DFT results

ZnTiO₃ (space group Pnma) by DFT-PBEsol → calculated lowest direct bandgap 2.246 eV; vs measured: ZnTiO3 (R-3): band gap = 3.06 eV
SrPtWO₆ (space group P312), on the lattice of BaPtWO6 by MN15-L → calculated lowest direct bandgap 2.505 eV
Na₂LiTaS₄ (space group P4̄2m), +2% uniaxial strain along [100] by DFT-r2SCAN → calculated lowest direct bandgap 3.644 eV
Ba₂TlSbO₆ (space group I4/m) by DFT (LDA) → calculated lowest direct bandgap 0.629 eV